Simulation summary

1. simple cubic Sb, initialized in Pm-3m symmetry: r2SCAN+D4 N(E) within ~0.4 eV of E$_F$ 0.455 states/eV per atom, relative total energy (R-3m phase taken as zero) 0.00 meV/atom